DFT results

| formula | space group | system | experiment | theory | remark | result |
|---|---|---|---|---|---|---|
| PbSnBi2 | P3m1 | +0.75% biaxial strain in the (0001) plane | - | PW91 | - | density of electronic states g(E) within roughly 0.2 eV on either side of the Fermi level 0.287 states/eV per atom |
| Ti2V2Si3Ge | Pm | -1% uniaxial strain along [010] | - | DFT-PBE | - | density of electronic states g(E) within roughly 0.2 eV on either side of the Fermi level 0.709 states/eV per atom; energy relative to the unstrained structure 0.759 meV per atom; σ_uniaxial (tensile > 0) -1.689 GPa |
| PbSiCSn | P3m1 | on the lattice of GeSiCSn | - | DFT-PBEsol | doubtful: the average over energy may be far from the value at the Fermi level itself, and can even change the other way | density of electronic states g(E) within roughly 0.2 eV on either side of the Fermi level 0.264 states/eV per atom |
| HfZrSe2Te2 | Pm | +2% uniaxial strain along [010], other dimensions held | - | PBE+D3(BJ) | - | density of electronic states g(E) within roughly 0.2 eV on either side of the Fermi level 0.184 states/eV per atom; energy relative to the unstrained structure 2.756 meV per atom; σ_uniaxial (tensile > 0) 1.721 GPa |
| MgAuGa | P-62m | +2% biaxial strain in the (11-20) plane, other dimensions held | - | DFT-PBEsol | - | density of electronic states g(E) within roughly 0.2 eV on either side of the Fermi level 0.292 states/eV per atom; energy relative to the unstrained structure 7.365 meV per atom; mean biaxial stress (tension positive) 3.452 GPa |
| Cr2AlB2 | Cmmm | - | - | revPBE | - | density of electronic states g(E) within roughly 0.2 eV on either side of the Fermi level 0.501 states/eV per atom |
| Co2HfSi2 | I4/mmm | -4.5% biaxial strain in the (001) plane, other dimensions held | - | rSCAN | - | density of electronic states g(E) within roughly 0.2 eV on either side of the Fermi level 0.375 states/eV per atom |
| TiPtNi2Si4 | Pm | at 10 GPa | - | DFT (LDA) | - | density of electronic states g(E) within roughly 0.2 eV on either side of the Fermi level 0.529 states/eV per atom |
| CoPtAl2 | P4/mmm | +1% biaxial strain in the (001) plane | - | optB86b-vdW | - | density of electronic states g(E) within roughly 0.2 eV on either side of the Fermi level 0.368 states/eV per atom; average electron speed at the Fermi level 6.113 10⁵ m/s; spin polarization near the Fermi level 19.49 %; maximum atom-resolved spin moment 0.745 μ_B |
| Hf4TaC5 | R-3m | - | - | DFT-PBEsol | - | density of electronic states g(E) within roughly 0.2 eV on either side of the Fermi level 0.212 states/eV per atom |
| SeMoO6 | Amm2 | - | - | rev-vdW-DF2 | - | density of electronic states g(E) within roughly 0.2 eV on either side of the Fermi level 0.252 states/eV per atom |
| Ti2NiZn | P4/mmm | on the lattice of Mn2NiZn | - | DFT-r2SCAN | - | density of electronic states g(E) within roughly 0.2 eV on either side of the Fermi level 1.025 states/eV per atom; average electron speed at the Fermi level 2.434 10⁵ m/s |
| MoZrS4 | Cmmm | - | - | DFT-r2SCAN | - | density of electronic states g(E) within roughly 0.2 eV on either side of the Fermi level 0.765 states/eV per atom |
| HfCoGe2Si2 | R3m | -3% biaxial strain in the (11-20) plane | - | DFT-PBE | - | density of electronic states g(E) within roughly 0.2 eV on either side of the Fermi level 0.272 states/eV per atom; mean biaxial stress (tension positive) -7.551 GPa |
| TaNb2N3 | Cm | +0.75% uniaxial strain along [010] | - | DFT-PBE | - | density of electronic states g(E) within roughly 0.2 eV on either side of the Fermi level 0.084 states/eV per atom |
| Pb2TiVO6 | P4/mmm | - | - | DFT-r2SCAN | - | density of electronic states g(E) within roughly 0.2 eV on either side of the Fermi level 0.190 states/eV per atom; spin polarization near the Fermi level 99.99 %; maximum atom-resolved spin moment 1.040 μ_B |
| W3Ge2Si4 | Fmm2 | -0.8% biaxial strain in the (010) plane | - | DFT-r2SCAN | doubtful | density of electronic states g(E) within roughly 0.2 eV on either side of the Fermi level 0.081 states/eV per atom |
| Ta2AsP | Imm2 | +1% uniaxial strain along [010] | - | r2SCAN+rVV10 | - | density of electronic states g(E) within roughly 0.2 eV on either side of the Fermi level 0.129 states/eV per atom |
| SnCd3Se2Te2 | C2/m | -1% biaxial strain in the (001) plane | - | DFT-PBEsol | - | density of electronic states g(E) within roughly 0.2 eV on either side of the Fermi level 0.135 states/eV per atom; energy relative to the unstrained structure 1.826 meV per atom; mean biaxial stress (tension positive) -1.065 GPa |
| CrTiHfN3 | I4mm | +6.75% shear strain between [110] and [001] | - | RPBE | - | density of electronic states g(E) within roughly 0.2 eV on either side of the Fermi level 0.358 states/eV per atom; spin polarization near the Fermi level -6.46 %; maximum atom-resolved spin moment 2.307 μ_B |
| MgAgZn2 | Fm-3m | at 12 GPa | - | DFT-r2SCAN | - | density of electronic states g(E) within roughly 0.2 eV on either side of the Fermi level 0.184 states/eV per atom; average electron speed at the Fermi level 14.03 10⁵ m/s |
| TiCoNiSi3 | R3m | -2% biaxial strain in the (0001) plane | - | revPBE | - | density of electronic states g(E) within roughly 0.2 eV on either side of the Fermi level 0.420 states/eV per atom |
| FeCr2S2Se2 | C2/m | - | - | revPBE | - | density of electronic states g(E) within roughly 0.2 eV on either side of the Fermi level 0.543 states/eV per atom; spin polarization near the Fermi level 83.84 %; maximum atom-resolved spin moment 3.090 μ_B |
| zincblende InBi | - | - | - | DFT-PBE | doubtful | density of electronic states g(E) within roughly 0.2 eV on either side of the Fermi level 0.091 states/eV per atom |
| dhcp Pd | P63/mmc | - | - | DFT-r2SCAN | - | density of electronic states g(E) within roughly 0.2 eV on either side of the Fermi level 2.145 states/eV per atom; average electron speed at the Fermi level 2.372 10⁵ m/s; energy relative to the I4/mmm phase -19.02 meV per atom |
| ScTiN2 | Pmmn | - | - | LDA (VWN) | - | density of electronic states g(E) within roughly 0.2 eV on either side of the Fermi level 0.317 states/eV per atom |
| ordered SnS1.5Se0.5 | P3m1 | on the lattice of W2S3Se | - | DFT-r2SCAN | - | density of electronic states g(E) within roughly 0.2 eV on either side of the Fermi level 0.427 states/eV per atom |
| FeSi-type MnSi | - | - | ordered moment 0.4 μB (cubic B20, for Mn, helimagnetic ordered state) | DFT-PBEsol | - | density of electronic states g(E) within roughly 0.2 eV on either side of the Fermi level 0.660 states/eV per atom; spin polarization near the Fermi level -47.21 %; maximum atom-resolved spin moment 1.020 μ_B |
| Cu2CdZnO4 | Pm | - | - | PBE+D3 | - | density of electronic states g(E) within roughly 0.2 eV on either side of the Fermi level 0.758 states/eV per atom |
| ordered Hg0.5Zn0.5Se | R-3m | - | - | DFT-PBEsol | - | density of electronic states g(E) within roughly 0.2 eV on either side of the Fermi level 0.416 states/eV per atom |
| InGaAsSb | P3m1 | -3.6% biaxial strain in the (0001) plane, other dimensions held | - | PBE+D3 | - | density of electronic states g(E) within roughly 0.2 eV on either side of the Fermi level 0.147 states/eV per atom |
| fluorite-type Al2Cu | - | +1.5% biaxial strain in the (001) plane | - | DFT-PBE | - | density of electronic states g(E) within roughly 0.2 eV on either side of the Fermi level 0.292 states/eV per atom; average electron speed at the Fermi level 11.13 10⁵ m/s; energy relative to the unstrained structure 3.036 meV per atom; mean biaxial stress (tension positive) 2.312 GPa |